DFT results

formula	space group	system	functional	remark	result
Mo2N	I4_1/amd, #141	neutral Mo monovacancy (V(Mo))	optB86b-vdW on r2SCAN geometries	not checked against measurements; the host's order may not be its lowest; the perfect host can distort, which makes this less sure	formation energy referenced to bulk Mo 0.70 eV
cyclo[C(CCH)CHCH(O)CHCHCH](ads) on Mo(111)	-	-	optB88-vdW//rev-vdW-DF2	the same calculation in rev-vdW-DF2 missed its lab check	formation energy referenced to gas-phase CH4, H2O and H2 6.65 eV
SiH3SiH2SiH2 adsorbed on Si-terminated tetragonal MoSi2(112) precovered with 16.9 Si per nm²	-	1.24 nm² cell	optB88-vdW//rev-vdW-DF2	the same calculation in rev-vdW-DF2 missed its lab check on clean surfaces; the surface itself rearranges; the layer rearranges into a lower form than its reference; the layer has a lower arrangement that the search missed	formation energy with SiH4(g) and H2(g) as reference states -1.09 eV; shift in adsorption energy vs. the clean surface (positive if weaker) -0.04 eV
adsorbed SiCl2CH3 on Si/Ti-terminated Ti5Si3(0001)	-	-	RPBE//rev-vdW-DF2	the same calculation in rev-vdW-DF2 missed its lab check; its magnetic state may differ from rev-vdW-DF2's; the program warned about an electronic state	E_f (vs. CH4(g), SiH4(g), HCl(g), H2(g)) -2.49 eV